Computed values

Lu vacancy on the Lu-terminated C15-Al2Lu(100) surface, bulk-terminated, minimum-surface-energy termination by r2SCAN + transition-state theory with r2SCAN vibrations (remark: this method missed its lab check on pure metals' adatoms; a lower path may exist; uses lower magnetic states in which it wasn't relaxed; this ideal face wouldn't be stable in equilibrium) -> log10 of the defect diffusion coefficient in cm²/s at 300 °C along the slower of two orthogonal surface directions -26.5
single aluminum adatom on the aluminum/rhodium-terminated (211) face of CsCl-structured RhAl, ideal bulk-truncated surface by PBEsol + transition-state theory with r2SCAN vibrations (remark: the same calculation in r2SCAN missed its lab check on pure metals' adatoms; this ideal face wouldn't be stable in equilibrium) -> log10 of the single-defect diffusivity transverse to [01-1] in cm² s⁻¹ at 300 °C -14.2
Zr4Al3 (P6/mmm), Zr-Al divacancy by PBEsol + transition-state theory with r2SCAN vibrations (remark: the same calculation in r2SCAN missed its lab check on diffusion in compounds; a lower path may exist) -> log10 of the defect diffusion coefficient along the c axis in cm²/s at 300 °C -20.1
Al3Ni (Pnma), Ni vacancy (VNi) by RPBE + transition-state theory with r2SCAN vibrations (remark: the same calculation in r2SCAN missed its lab check on diffusion in compounds; a lower path may exist) -> log10 D_d ∥ a (defect diffusivity in cm²/s, T = 300 °C) -20.8
the Mo adatom on Mo/Si-terminated A15 Mo3Si(100), ideal cut, lowest-energy termination by PBEsol + transition-state theory with r2SCAN vibrations (remark: the same calculation in r2SCAN missed its lab check on pure metals' adatoms) -> log10 of the defect diffusion coefficient in cm²/s at 300 °C along the slower of two orthogonal surface directions -19.1, log10 of the smaller surface mass-transport diffusivity δD (cm³/s) of two orthogonal in-plane directions, at 100 °C for a crystal of stoichiometric composition -53.5, log10 of the smaller surface mass-transport diffusivity δD (cm³/s) of two orthogonal in-plane directions, at 300 °C for a crystal of stoichiometric composition -38.2, log10 of the smaller surface mass-transport diffusivity δD (cm³/s) of two orthogonal in-plane directions, at 400 °C for a crystal of stoichiometric composition -34.0
Lu adatom on Al-terminated L12 Al3Lu(110), bulk-terminated, minimum-surface-energy termination by r2SCAN + transition-state theory with r2SCAN vibrations (remark: this method missed its lab check on pure metals' adatoms; its lowest form is Lu on Al's site plus Al adatom; a lower path may exist; uses lower magnetic states in which it wasn't relaxed; this ideal face wouldn't be stable in equilibrium) -> log10 of the single-defect diffusivity in the [001] direction in cm² s⁻¹ at 300 °C -10.9, log10 surface mass diffusivity δD [cm³/s], stoichiometric crystal, [001] direction, 100 °C -34.0, log10 surface mass diffusivity δD [cm³/s], stoichiometric crystal, [001] direction, 300 °C -25.0, log10 surface mass diffusivity δD [cm³/s], stoichiometric crystal, [001] direction, 400 °C -22.5
SiTa2 (I4/mcm), Si–vacancy pair on the Ta sublattice by r2SCAN + transition-state theory with r2SCAN vibrations (remark: this method missed its lab check on diffusion in compounds; a lower path may exist) -> log10 of the defect diffusion coefficient along the c axis in cm²/s at 300 °C -30.8
single aluminum adatom on the aluminum/zirconium-terminated (001) face of CrB-structured ZrAl, ideal bulk-truncated surface by RPBE + transition-state theory with r2SCAN vibrations (remark: the same calculation in r2SCAN missed its lab check on pure metals' adatoms; no saddle was resolved above the path's highest minimum; the saddle point is unconfirmed; uses lower magnetic states in which it wasn't relaxed; this ideal face wouldn't be stable in equilibrium) -> log10 of the single-defect diffusivity in the [100] direction in cm² s⁻¹ at 300 °C -6.6